Computed values

- oxidation of the Si–Si bond in the silicon cluster model Si(SiH3)(OH)2-SiH3 by ClO⁻ in aqueous solution, alternative path (not the lowest found) via multi-step oxidation, 3 extra explicit waters, 1 M etchant: ωB97M-V/C-PCM//B3LYP-D4 (remark: this method missed its lab check; only the oxidant's O transfer was searched, and its Cl transfer may be much faster) Gibbs energy barrier at 25 °C (largest rise from the reactants or any minimum reached first) 42.7 kJ/mol
- monoclinic Ga2O3, F–Li complex (F_O–Li_Ga), charge 0, spin 1/2, on the Ga site with 4 O at a mean 1.84 Å and the O site with 3 Ga at a mean 1.91 Å, about C1 symmetry, nucleus: Ga with 4 O at 1.82 to 1.89 Å, 1.89 Å from the atom with the most spin: PBEsol on HSE06 geometries net spin on the atom (in its Voronoi cell) -0.004 electrons
- cubic InP (F-43m), As_P at the In core of the 30° Shockley partial dislocation, Burgers vector 1/6⟨112⟩, line along ⟨110⟩, glide plane (111), core structure: glide set, with its core atoms paired along the line, one defect per 16.7 Å of line: HSE06 on r2SCAN geometries (remark: not checked against measurements) most stable charge state (at the core, Fermi level 65% of the way up the gap) 0.00 e, most stable charge state (in the bulk, Fermi level 65% of the way up the gap) 0.00 e
- ordered Hf0.5Zr0.5O2 (Pc), C-on-O substitution (C_O), 1Hf+2Zr-coordinated O site (mean 2.11 Å), net spin polarization 1 μB in the +1 charge state and 0 μB in the 0 charge state, +1 state taken in its metastable configuration: HISS (remark: one charge is never the lowest (negative U); such values missed their lab check) emission width at 0 K (electron capture at charge +1) 0.52 eV
- aqueous Sc(OH)2(H2O)-NHSc(OH)2(H2O) + HF reaction (Sc–N cleavage, ScN cluster model), 3 additional explicit waters, etchant concentration 1 mol/L, via initial coordination of the entering group to the metal: ωB97M-V/C-PCM//B3LYP-D4 (remark: this method missed its lab check; the metal has fewer neighbors than in many solids, so may react far more easily than its film; the metal may hold too few waters; ωB97M-V's barriers on metals are below measured ones; forms with a further bridge, which can be much lower, were left out) Gibbs energy barrier at 25 °C (largest rise from the reactants or any minimum reached first) 62.8 kJ/mol, log10 of the Eyring rate per bond in s⁻¹ (25 °C, 1 mol/L of etchant) 1.8
- gas-phase abstraction Cu(P(CH3)3)Cp + O → Cu(P(CH2)(CH3)2)Cp + OH: ωB97M-V//ωB97X-D3(BJ) (remark: this method missed its lab check on transition metals' reaction enthalpies) reaction enthalpy at 298 K -8.1 kJ/mol, Gibbs energy of reaction at 100 °C and 1 bar -22.3 kJ/mol, Gibbs energy of reaction at 200 °C and 1 bar -26.3 kJ/mol, Gibbs energy of reaction at 300 °C and 1 bar -30.5 kJ/mol, Gibbs energy of reaction at 400 °C and 1 bar -34.7 kJ/mol
- atomic hydrogen incorporated interstitially just below the Si-terminated (110) facet of Mo3Si, hydrogen overlayer of 10.3 atoms/nm² (7 per cell), most loosely bound atom at its most stable interstitial site within a depth of 2.15 Å, others left adsorbed: RPBE on rescaled rev-vdW-DF2 geometries (remark: the same calculation in rev-vdW-DF2 missed its lab check on pure metals) energy relative to H on the surface 0.66 eV
- wurtzite AlN (P63mc), Hf–Zn complex (Hf_Al–Zn_Al), charge -1, spin 1/2, about Cs symmetry, nucleus: Zn with 4 N at 2.00 to 2.05 Å, part of the defect, 3.05 Å from the atom with the most spin: r2SCAN on HSE06 geometries (remark: the sign means little, as η is near 1) quadrupole coupling eQVzz/h of ⁶⁷Zn -8.14 MHz